Calculated properties

r2SCAN predicts that an In atom (bonded to 5 O; to 6 O without the defect; 3.46 Å from the defect) at interstitial H (charge -1; as H on metal; nearest metals Zn at 1.7 Å, Zn at 1.7 Å, Ga at 2.2 Å, In at 2.8 Å and In at 3.0 Å) in amorphous-phase InGaZnO<sub>4</sub> (remark: not checked against measurements; a learned potential made the glass; usually not the lowest form at this charge; without the cell's charged background, about 0.2 eV higher per unit of positive charge; with the core hole its sign may differ) has an In 1s BE shift (initial state only) vs. mean In BE of the defect-free film of -0.01 eV and an initial-state ΔBE(In 1s) vs. the same atom without the defect of -0.14 eV.